Computed values

According to HLE16, Ba2Al2O5 (I-42m) has an average electron effective mass of 0.59 m_0.
At the r²SCAN+D3(BJ) level, Zr2SSe2Te (P3m1) (remark: without LO-TO splitting) shows a highest-frequency Γ mode without LO–TO splitting of 304 1/cm.
According to DD-r²SCANH, CsPb2F5 (I4/mmm) (-1.6% uniaxial strain along [100]) has a computed energy gap of 6.4 eV.
At the PET-OMat-S (machine-learned potential) level, TaCoCuAl (Pmm2) shows a ΔHf of -0.1 eV atom⁻¹.
According to DFT (PBEsol), zinc-blende ZnSe (F-43m) (+1.5% uniaxial strain along [111]) has an energy relative to the unstrained structure of 1.436 meV/atom and a uniaxial normal stress (compression negative) of 1.471 GPa.
At the HSE06 hybrid DFT level, FrBrCl (C2/m) (at 4 GPa) shows a computed energy gap of 3.2 eV.
According to DFT (PBEsol), LaAgMg4In (P4/mmm) has a bulk modulus B of 48 GPa.
According to DFT (PBEsol), Hg2SnGeP4 (I-4) (on the lattice of Hg2SnSiP4) has a wavenumber of the lowest-lying optical phonon at the Brillouin zone centre (negative if imaginary) of 35.19 1/cm.